Computed values

DFT-HSE06 gives Ti replacing Cr in Au2Pd3Cr (P2/m, #10) (1 out of 4) (remark: doubtful: it includes the strain energy of another functional's geometry) an energy of substitution of -1.96 eV.
DFT-PBEsol predicts that Al substituting for Cd in CsAgCdTe2 (I-4m2) (1 in 5) has an energy of substitution of 0.91 eV.
DFT-HSE06 predicts that Pb replacing Al in Al3CuZr3Si2 (P31m, #157) (1 out of 9) has an energy of substitution of 2.33 eV.
PET-OMat-S (machine-learned potential) predicts that Pb substituting for Si in LaRh6Si3Sb (P-6m2) (1 in 9) has an energy of substitution of 2.10 eV.
DFT-r2SCAN predicts that Hf replacing Nb (next to 12 Co, 1 Nb and 3 W) in Co8WNb2Ta (P3m1, #156) (1 out of 6) has an energy of substitution of -0.37 eV.
SG4 predicts that Y replacing Lu in scheelite-type VLuO4 (1 out of 4) has an energy of substitution of -0.34 eV.
DFT-r2SCAN gives Ge replacing Al in AlPt7 (Fm-3m, #225) (1 out of 4) an energy of substitution of 1.65 eV.
r2SCAN+rVV10 gives S replacing Te (site 2 of 4) in SnPb5Te6 (P2/m, #10) (1 out of 12) (remark: doubtful: it includes the strain energy of another functional's geometry) an energy of substitution of -0.20 eV.
PET-OMat-S (machine-learned potential) gives Zr replacing Ta in MoWNbTa (Cmm2, #35) (1 out of 9) an energy of substitution of 0.73 eV.
DFT-PBEsol predicts that Zn replacing Al in AlY3N (Pm-3m, #221) (1 out of 7) has an energy of substitution of 0.58 eV.
DFT-HSE06 gives Zr replacing Hf in Pt3Hf2Mg2 (R-3m, #166) (1 out of 8) an energy of substitution of 0.07 eV.
DFT-PBEsol gives Ag replacing Fe in FeRb2Se2O6 (R-3m, #166) (1 out of 4) an energy of substitution of -0.02 eV.
DFT (LDA) gives Se replacing Te (5-fold site) in beta-TeI (C2/m, #12) (1 out of 12) (remark: doubtful: it includes the strain energy of another functional's geometry) an energy of substitution of 0.15 eV.
DFT-HSE06 predicts that Cd replacing Ga (site 2 of 3) in Ga4Au3Ba2Ge (C222, #21) (1 out of 12) (remark: doubtful: it includes the strain energy of another functional's geometry) has an energy of substitution of 0.27 eV.
DFT-PBEsol gives K replacing Sr in TiSr6O8 (Fm-3m, #225) (1 out of 12) an energy of substitution of 4.25 eV.
DFT-r2SCAN gives As replacing P in hexagonal BiPO4 (P3_121, #152) (1 out of 6) (remark: doubtful) an energy of substitution of 4.07 eV.